Calculated properties

rutile MgF2 (P42/mnm) by r2SCAN shifted to the HSE06 gap -> direct absorption edge (α = 1 μm⁻¹) 9.79 eV, computed excess of the optical onset over the energy gap 0.32 eV, direct absorption edge (α = 10 μm⁻¹) 10.28 eV, direct absorption coefficient at 589 nm 0.00 per μm, theoretical maximum power conversion efficiency of a 0.5 μm thick solar cell from direct absorption 0.0 %
LiMnScCl6 (P-31c) by r2SCAN+U shifted to the HSE06 gap -> direct absorption edge (α = 1 μm⁻¹) 4.89 eV, computed excess of the optical onset over the energy gap 0.06 eV, direct absorption edge (α = 10 μm⁻¹) 5.02 eV, direct absorption coefficient at 589 nm 0.00 per μm, theoretical maximum power conversion efficiency of a 0.5 μm thick solar cell from direct absorption 0.0 %